Task: estimate the r2SCAN+rVV10 result for a C atom (in C7H10HfN; bonded to 3 H and N) of the adsorbed product of the step O-Hf(C5H5)(NMe2)2* → O-Hf(C5H5)(NMeCH2)* + HNMe2 (earlier: HfCp(NMe2)3 binds at O-H and loses NMe2 as HNMe2) on α-cristobalite SiO2(101) with 4.9 single silanols per nm² (coverage 0.61 per nm²) (remark: the product may have lower forms).
Answer: minimum C–H bond length 1.09 angstrom, largest bonded C–H distance 1.10 angstrom, carbon–nitrogen bond length 1.45 angstrom and height z (z = 0 at the top heavy atom of the adsorbate-free surface) 1.6 angstrom

Q: What does LAK on r2SCAN geometries give for an O atom (bonded to 3 In and 1 Zn; 2.56 Å from the defect) at an O vacancy (charge 0; the missing O was bonded to 1 In, 1 Ga and 2 Zn; nearest metals Zn at 1.7 Å, Zn at 1.7 Å, Ga at 1.7 Å, In at 2.4 Å and In at 3.4 Å) in a-InGaZnO4 cooled at a rate of 270 × 10¹² K/s (remark: such values missed their lab check; a learned potential made the glass; includes a lasting rearrangement of the glass)?
A: The ¹⁷O C_Q is 1.76 MHz.

Q: What does DFT-r2SCAN give for Co incorporated on the Ga sublattice in wurtzite gallium(III) nitride (P6_3mc) (remark: this charge state isn't settled)?
A: The d_NN(Co–N) at q = +1 is 1.90 angstrom and the distance of the Co atom from the lattice site, charge +1 is 0.00 angstrom.

Task: estimate the RPBE//rev-vdW-DF2 result for CCCCC on Rh(111) (remark: the same calculation in rev-vdW-DF2 missed its lab check).
Answer: formation energy referenced to gas-phase CH4 and H2 10.15 eV

Task: estimate the DFT-PBEsol result for silicon at the Σ13 (31-40)[0001] symmetric tilt boundary of hexagonal close-packed Ru (one solute atom per 0.83 nm²) (remark: the same calculation in r2SCAN missed its lab check).
Answer: ΔE_seg for the most stable segregation site, bulk Ru substitutional reference (negative = attractive) -1.47 eV

Q: What does ωB97X-D3(BJ) give for gaseous AsMe⁻ (doublet, anion of: methylarsenic)?
A: The zero point energy (ZPE) is 0.938 eV, the smallest harmonic wavenumber is 523 cm⁻¹ and the highest vibrational frequency in the harmonic approximation is 3083 cm⁻¹.

Task: estimate the DFT-HSE06 result for a missing O atom in m-hafnium dioxide (on the O site with 3 Hf neighbours at a mean 2.08 Å, net spin 1 μB at charge +1 and 0 μB at charge 0, in a metastable form at charge 0) (remark: the host also self-traps holes; such barriers missed their lab check, and real ones can be far lower).
Answer: ΔE_b for hole capture, q = 0 (classical, from potential energy curves along the configuration coordinate) 2.31 eV and nonradiative hole capture barrier in the Marcus approximation, charge state 0 before capture 2.29 eV

Task: estimate the LAK on r2SCAN geometries result for an In atom (bonded to 5 O; to 6 O without the defect; 2.55 Å from the defect) at an O vacancy (charge 0; the missing O was bonded to 3 In and 1 Zn; nearest metals Zn at 1.7 Å, In at 2.1 Å, In at 2.1 Å, In at 2.6 Å and In at 3.5 Å) in amorphous In-Ga-Zn-O (In:Ga:Zn = 2:1:1) (remark: such values missed their lab check, which had only other elements; a learned potential made the glass).
Answer: ¹¹⁵In quadrupolar coupling constant C_Q 258 MHz

Q: What does r2SCAN+rVV10 give for a free-standing (010) film of 2 cation layers cut from non-polar orthorhombic (Pbcn) Hf0.5Zr0.5O2 (indexed on a 4.9 × 5.7 × 5.2 Å cell, Hf and Zr in alternate planes, bare) (remark: the same calculation in HSE06 missed its lab check; it may have no barrier to the lower form; only metastable; the k-mesh can miss a band edge)?
A: The ionization energy from the bulk VBM at the surface with the higher vacuum level is 5.72 eV and the ionization energy (IE) from the bulk VBM to the lower of the two faces' vacuum levels is 5.44 eV.

Q: What does rev-vdW-DF2 on r2SCAN+rVV10 geometries give for the reaction Si-O + HCl → Si-Cl + H-O of one molecule with one Si-O bond in H-free amorphous silicon oxycarbide with 9 at.% C (Si42C10O64 model) (at the bond with the lowest transition state found) (remark: barely checked against measurements; the glass is a bond-switching model; probably about 0.2 eV too low, to judge by coupled cluster on molecules)?
A: The energy barrier relative to the most stable pre-reaction complex at the bond is 0.62 eV.

Task: estimate the rev-vdW-DF2 result for SiH3SiH2 on F-precovered Mo(110) (7.1 F/nm²) (1.12 nm² cell) (remark: this method missed its lab check on clean surfaces; the layer rearranges into a higher form than its reference, and a lower one may exist; an adsorbate has partly split).
Answer: formation energy referenced to gas-phase SiH4 and H2 -3.05 eV and adsorption energy penalty vs. the clean surface (positive = weaker binding) -0.80 eV

Task: estimate the DFT-r2SCAN result for layered hexagonal (held flat) AlN with La on 4.17% of the cation sites (stress-free, one quasi-random Al46La2N48 cell) (remark: not checked against measurements).
Answer: unit-cell edge length a 3.329 angstrom and cell parameter c 4.254 angstrom

Q: What does DFT-PBEsol give for vacancy-compensated Fe-doped Pca2₁ Hf0.5Zr0.5O2, Fe on 12.5% of cation sites and vacancies on 3.12% of O sites (stress-free, one quasi-random Hf14Zr14Fe4O62 cell)?
A: The ⟨ε^S⟩, static relative permittivity is 27.2, the clamped static relative permittivity along a (long axis) is 22.4, the ε_22(0), electronic plus ionic, at fixed strain is 27.2 and the static dielectric constant along the polar c axis at fixed strain is 32.1.

Task: estimate the rev-vdW-DF2//r2SCAN+rVV10 result for SiH3(NiPr2) on mono-H-terminated Si(100)-(2×1), both dimer atoms carrying one H each (coverage 0.85 per nm², intact) (remark: not checked against measurements).
Answer: adsorption energy (negative if bound) -0.45 eV

Task: estimate the harmonic transition-state theory on r2SCAN+rVV10//rev-vdW-DF2 result for C2H6* → C2H5* + H* on Cu(111) (remark: the same calculation in rev-vdW-DF2 missed its lab check on barriers).
Answer: log10 k_f(200 °C) in s⁻¹ -1.8, log10 k_f(300 °C) in s⁻¹ 0.4, log10 k_f(400 °C) in s⁻¹ 2.0, log10 of the backward rate constant in site⁻¹ s⁻¹ at 300 °C and unit coverages 7.0 and log10 of the reaction probability per incident gas molecule at 300 °C -10.9

Q: What does r2SCAN+rVV10 give for non-polar orthorhombic (Pbcn) HfO2 with Ce on 6.25% of the cation sites (clamped to the polar phase's (111) plane at +3% biaxial strain, in its own lowest orientation, one quasi-random Hf30Ce2O64 cell)?
A: The average AIM (Bader) charge of Ce is 2.44 e, the average AIM (Bader) charge of Hf is 2.74 e and the average AIM (Bader) charge of O is -1.36 e.

Q: What does HSE06 on r2SCAN+rVV10 geometries give for polar orthorhombic (Pca21) HfO2 with Al on 6.25% of the cation sites and compensating vacancies on 1.56% of the O sites ((001) film at 0% biaxial strain, one quasi-random Hf30Al2O63 cell, uniform polarization reversal with oxygen crossing the cation planes, through Pbcm) (remark: not checked against measurements)?
A: The polarization switching barrier is 186.4 meV per formula unit.

Task: estimate the a collision-limit estimate on r2SCAN-D4//PBE0-D3(BJ) result for the gas-phase reaction Zr(NCO)(OMe)3 → Zr(OMe)3 + NCO (remark: not checked against measurements).
Answer: upper bound on log10(k∞/s⁻¹) at 200 °C -34.9, upper bound on log10(k∞/s⁻¹) at 300 °C -25.4 and upper bound on log10(k∞/s⁻¹) at 400 °C -18.7

Q: What does rev-vdW-DF2//r2SCAN+rVV10 give for the reaction O-[C3H9Si]* + MoOCl4 → O-MoOCl3* + [C3H9Si]Cl at a full inhibitor layer of (dimethylamino)trimethylsilane (bound by SiMe3(NMe2) + H* → SiC3H9* + C2H7N; 2.7 per nm²), less one molecule per cell, on amorphous Al2O3 with 7.2 OH per nm² (1.11 nm² cell) (remark: not checked against measurements; one patch of a glass that a learned potential made; the slab has a lower form)?
A: The E_TS − E(separated reactants) is 0.29 eV, the reaction barrier from the adsorbed state is 1.03 eV, the E(adsorbed products) − E(separated reactants) is -1.10 eV and the ΔE_r for non-interacting reactants going to non-interacting products is -0.58 eV.

Task: estimate the r2SCAN+rVV10 on rescaled PBEsol geometries result for the densely packed, square-faceted A step on the (111) facet of aluminum (Al) (Fm-3m) (unreconstructed, one layer high, from the vicinal (557) surface with terraces 13.9 Å wide) (remark: this method missed its lab check).
Answer: energy to form one repeat length of step edge 272 meV and E_step per unit length 96.7 meV/Å

Q: What does rev-vdW-DF2 give for dissociation of adsorbed CH3F into CH3* and F* on Al-terminated RuAl(100) (remark: a structure isn't fully relaxed)?
A: The d(C–F) at the transition state for the bond being cleaved is 1.81 angstrom, the magnitude of the imaginary vibrational wavenumber at the saddle point, slab kept rigid is 391 cm⁻¹, the net atomic Bader charges summed over the adsorbate in the transition state is -0.53 e and the zero-point energy correction to the forward activation energy is -0.10 eV.